DFT results

| compound | space group | functional | remark | electron effective mass [m0] |
|---|---|---|---|---|
| BaCFO₃Rb | No. 187 | vdW-DF3-opt2 | - | 0.57 |
| AgO₆Sb₃ | No. 10 | GGA-PBEsol | doubtful | 0.73 |
| AsInS₃Se | No. 1 | r²SCAN | - | 0.84 |
| ordered KTa₀.₅Nb₂.₅O₈ | No. 1 | r²SCAN | doubtful | 1.74 |
| AlO₂SY | No. 99 | LMBJ | - | 0.56 |
| ordered In₀.₁₂₅Ga₀.₅Al₀.₃₇₅Sb | No. 160 | HSE | - | 0.06 |
| Cd₂HgPbSTe₃ | No. 6 | r²SCAN | - | 0.11 |
| InN₅Sc₂Y₂ | No. 160 | GGA-PBEsol | - | 0.33 |